Task: estimate the B2GP-PLYP-D3(BJ)//ωB97X-D3(BJ) result for the gas-phase dissociative electron attachment e⁻ + Se(SMe)2 → Se(SMe)⁻ + SMe (remark: not checked against measurements).
Answer: 0 K thermochemical limit for the reaction 0.31 eV

Q: What does RPBE//r²SCAN+rVV10 give for the reaction Mo(HCOO)2* + HCOOH(g) → Mo(HCOO)3* + 0.5 H2(g) at the added Mo atom (originally bonded to 4 Mo) on Mo(110) + adatom (1.75 nm^2 surface supercell) (remark: not checked against measurements; a state may be metastable)?
A: The reaction energy of the ligand's uptake is -0.74 eV.

Task: estimate the transition-state theory on optB88-vdW//r²SCAN+rVV10 result for the reaction MoCl5 → MoCl4* + Cl* at a full inhibitor layer of ethanol (bound by EtOH + OH* → C2H5O* + H2O; 5.9 per nm²) on amorphous HfO₂ surface with an OH density of 6.7 nm⁻² (1.19 nm² supercell, gas pressure 10 Pa) (remark: not checked against measurements; a product has no bond to the surface, and might desorb; a surface atom is drawn up, over an unknown barrier; from a constrained structure, not a true saddle; one patch of a glass that a learned potential made; the product can fall back, so it assumes a further step that takes 1 s; with estimated vibrations).
Answer: lg(r_net / s⁻¹) per site, competing pathways excluded, T = 250 °C -9.2, lg(r_net / s⁻¹) per site, competing pathways excluded, T = 400 °C -7.6 and lg(r_net / s⁻¹) per site, competing pathways excluded, T = 550 °C -7.1

Q: What does r²SCAN on r²SCAN+rVV10 geometries give for I41/amd TiO₂ (anatase) as a freestanding (112) slab 6 cation layers thick (HF coverage of 3 per 29 Å² on each side) (remark: not checked against measurements; these methods wrongly put other TiO2 phases below rutile)?
A: The ΔE vs. bulk rutile (P42/mnm) + free HF at 0 K is -372.4 meV per cation and the E_bulk(parent crystal) − E_bulk(rutile, P42/mnm) is -42.5 meV per cation.